Ca2N2H (C2/c) by PET-OMat-S (machine-learned potential) → compression modulus 53 GPa
VNi (P21/m) by MEAM (force field) → compression modulus 195 GPa
Zn5S4Te (I-4m2) by DFT (LDA) → compression modulus 78 GPa
In8TaHf3 (I4/mmm) by MACE-MPA-0 (machine-learned potential) → compression modulus 83 GPa
AlAsSiSe (P3m1) by DFT (LDA) → compression modulus 33 GPa
Hf4GaPb (I422) by DFT-PBEsol → compression modulus 122 GPa
CsTaOBrCl3 (P1) by PET-OMAD-S (machine-learned potential) → compression modulus 12 GPa
Al5ScN6 (P3m1) by PET-OMAD-S (machine-learned potential) → compression modulus 182 GPa
K2Y2SeS3 (Cm) by PET-OMat-S (machine-learned potential) → compression modulus 40 GPa
V2ScYO8 (I-4m2) by SG4 → compression modulus 144 GPa
ZrScMg (P3m1) by DFT-HSE06 → compression modulus 59 GPa
GaTiN2 (R3m) by PET-OMat-S (machine-learned potential) → compression modulus 178 GPa
Tl2At3 (I41/amd) by DFT-r2SCAN → compression modulus 19 GPa
WGaO4F (P4/nmm) by DFT-PBEsol → compression modulus 101 GPa
Hf2Mn2Al3 (P6/mmm) by DFT-PBEsol (remark: not the ground state) → compression modulus 108 GPa
NiPtCoSi3 (R3m) by DFT-HSE06 → compression modulus 186 GPa
AlZnRhIr (F-43m) by DFT-HSE06 → compression modulus 225 GPa
AuNiY2C (P4/mmm) by DFT-PBEsol → compression modulus 121 GPa
NbTaLi2O6 (Amm2) by PET-OMat-S (machine-learned potential) → compression modulus 70 GPa
Al3Ga2InSb6 (Pmm2) by PET-OMAD-S (machine-learned potential) → compression modulus 49 GPa
PdMn2Ge (P4/mmm) by DFT-PBEsol → compression modulus 139 GPa
SnRaO3 (Pm-3m) by DFT (LDA) → compression modulus 162 GPa
Cs2Sb2STe2Se (P1) by PET-OMAD-S (machine-learned potential) → compression modulus 10 GPa
CuSbSn (F-43m) by PET-OMAD-S (machine-learned potential) → compression modulus 72 GPa
LaTiCu2Ga (I-4m2) by HISS (remark: doubtful: it relaxed to a cell whose proportions differ from the given one's by over 8%) → compression modulus 87 GPa
OsRbCsO4 (I-4) by DFT-PBEsol → compression modulus 15 GPa
HfMo2SiC4 (P3m1) by SevenNet-l3i5 (machine-learned potential) (remark: doubtful: it relaxed to a cell whose proportions differ from the given one's by over 8%) → compression modulus 188 GPa
Ti2YS (R3m) by DFT-PBEsol → compression modulus 79 GPa
Ba2N2H (C2/c) by DFT-PBEsol → compression modulus 34 GPa
SnPb3Se4 (Cmmm) by DFT-r2SCAN → compression modulus 52 GPa
WAlLaO6 (P312) by PET-MAD-S 1.6 (machine-learned potential) → compression modulus 150 GPa
Ag2ZnSiS4 (I-4) by SevenNet-0 (machine-learned potential) → compression modulus 55 GPa